4H-SiC, O_C–Sc_Si center, minimum-energy configuration at every charge state | DFT-HSE06 (remark: not checked against measurements) | ΔE_f (q = 0) at a hydrostatic volume change ΔV/V_0 = -1.5% 213 meV | ΔE_f (q = 0) at a hydrostatic volume change ΔV/V_0 = +1.5% -212 meV | E_form(ε_biax = +2%) − E_form(ε_biax = 0), (001) plane, q = 0 -642 meV | formation enthalpy change of the defect in charge state 0 with uniaxial loading along [100] to -1% strain, preferred orientation 59 meV | formation enthalpy change of the defect in charge state 0 with uniaxial loading along [100] to +1% strain, preferred orientation -192 meV